First-principles data

HSE06 on r2SCAN geometries run on amorphous In-Zn oxide (In:Zn = 1:2), Zn atom (bonded to 4 O; 3.59 Å from the defect) at an O vacancy holding one H (charge +1; as H on metal; the missing O was bonded to 2 In and 2 Zn; nearest metals Zn at 1.9 Å, In at 2.0 Å, Zn at 2.3 Å, In at 2.4 Å and Zn at 3.3 Å) (remark: such values missed their lab check; a learned potential made the glass) finished: quadrupole coupling C_Q of ⁶⁷Zn = -16.3 MHz
r2SCAN+rVV10//rev-vdW-DF2 run on the reaction cyclo[CH2CH2CH2CHCH2CH2CHCH]* → cod* + H* on Al/Cu-terminated θ-CuAl2(101), cod: 1,5-cyclooctadiene (remark: not checked against measurements) finished: reaction energy (each species adsorbed separately) = 0.69 eV
DFT (r2SCAN) run on Cu (Fm-3m), Mn-P pair (Mn on Cu's site and P on Cu's site), 108-site supercell, 3.59 Å apart, on lattice sites 3.57 Å apart, sharing 4 host neighbours finished: magnetic moment of Mn = 3.94 μB, magnetic moment of P = 0.01 μB
DFT (r2SCAN) run on Ta (Im-3m), S at an interstitial site, most stable site, S next to 6 Ta finished: Bader charge of S = -1.64 e, Bader volume of S = 15.6 Å³
r2SCAN+rVV10 run on short-circuited Mo(110)/Pca2_1-HfO2(001)/Mo(110) heterostructure, 8 cation planes thick, bcc Mo strained to fit the film, abrupt single-domain model, polarization counted from cubic fluorite, with 1/2 N added for each outermost cation at its top interface, polarized toward the top interface (remark: not checked against measurements) finished: out-of-plane polarization in the film's middle as a share of the bulk's = 99 %
r2SCAN on HSE06 geometries run on α-Ge, Mn at an interstitial site, at the measured lattice, charge +2, spin 5/2, about Td symmetry, nucleus: Ge with 4 Ge at 2.45 to 2.53 Å and 1 Mn at 2.88 Å, 2.88 Å from the atom with the most spin, mean of 6 alike (remark: the isotropic part lacks core polarization) finished: isotropic ⁷³Ge hyperfine coupling a = -2.66 MHz, axial ⁷³Ge hyperfine coupling b (A∥ = a + 2b) = -0.51 MHz
r2SCAN-D4/SMD//B3LYP-D4 run on reaction of the F⁻ anion with Y(OH)F(H2O)–OY(OH)2(H2O) (model compound for Y2O3) that cleaves the Y–O linkage in water, 3 further explicit waters, etchant at 1 mol/L, a path on which the metal first binds the new group (remark: this method missed its lab check; rough, as its top isn't a saddle; the metal has fewer neighbors than in many solids, so may react far more easily than its film; the metal may hold too few waters; ωB97M-V's barriers on metals are below measured ones; forms with a further bridge, which can be much lower, were left out) finished: Gibbs energy barrier at 25 °C (largest rise from the reactants or any minimum reached first) = 31.5 kJ/mol, log10 of the Eyring rate per bond in s⁻¹ (25 °C, 1 mol/L of etchant) = 7.3
harmonic transition-state theory on RPBE//rev-vdW-DF2 run on the reaction SiCl4* → SiCl3* + Cl* on Ni/Si-terminated NiSi(111) precovered with 1.9 Me-amd per nm², 1.54 nm² cell, Me-amd: N,N'-dimethylacetamidinate (remark: the search may have missed a lower arrangement of the layer; the saddle is mainly another motion than the bond's breaking; may be too fast, as any rise to the separated fragments isn't counted; the reactant is unbound in this method, so this means little) finished: log10 of the forward rate constant in s⁻¹ (200 °C) = 5.2, log10 of the forward rate constant in s⁻¹ (300 °C) = 6.5, log10 of the forward rate constant in s⁻¹ (400 °C) = 7.4
PBEsol on HSE06 geometries run on beta-Ga2O3, defect pair of F substituting for O and Be substituting for Ga, charge +1, spin 1/2, on the Ga site with 4 O at a mean 1.84 Å and the O site with 3 Ga at a mean 1.91 Å, about C1 symmetry, nucleus: Ga with 4 O at 1.83 to 1.87 Å, 3.25 Å from the atom with the most spin (remark: the isotropic part lacks core polarization) finished: isotropic ⁶⁹Ga hyperfine coupling a = -27.8 MHz, axial ⁶⁹Ga hyperfine coupling b (A∥ = a + 2b) = 0.83 MHz
r2SCAN on r2SCAN+rVV10 geometries run on OH-terminated m-HfO2(-111) (terminal OH: 2.3 nm⁻², bridging OH: 2.3 nm⁻²), Si atom (bonded to 2 C and Cl, and to O of the surface) of intact adsorbed SiMe2Cl2, coverage 0.76 per nm² (remark: partly dissociated, with a bond stretched by over 18%; at best metastable, as a reacted form is lower) finished: Bader charge of Si (ground state) = 2.84 e, Bader charge of Si (with the core hole, counting its charge) = 2.06 e, adsorbate's gain of Bader electrons with the core hole (which overstates the charge transfer) = 0.26
hybrid DFT (HSE06) run on polar orthorhombic (Pca21) HfO2 with Ca on 3.12% of the cation sites and Mo on 3.12% of the cation sites, stress-free, one quasi-random Hf30CaMoO64 cell, single domain, axis 1 the long one and 3 along the polarization as counted from fluorite (remark: not checked against measurements) finished: piezoelectric constant d33 = -1.9 pm/V, piezoelectric constant d31 = -8.6 pm/V, piezoelectric constant d32 = -1.5 pm/V, piezoelectric constant d15 = -5.6 pm/V, piezoelectric constant d24 = 6.0 pm/V, piezoelectric constant d33,f of a clamped film (along c) = -4.10 pm/V
HSE06 ΔSCF on r2SCAN+rVV10 geometries run on a-SiO2 with F coverage of 4.1 nm⁻², C atom (bonded to H and 2 N; C-N 1.31 to 1.36 Å) of intact adsorbed 1,2,4-triazole, coverage 0.69 per nm² (remark: not checked against measurements; one small patch, and a learned potential made the glass; the surface is metastable, as it has a lower form) finished: core-level C 1s binding-energy shift (relative to C bonded to H and 2 N in gaseous triazole, 1.32 and 1.36 Å from its heavy neighbours) = 1.08 eV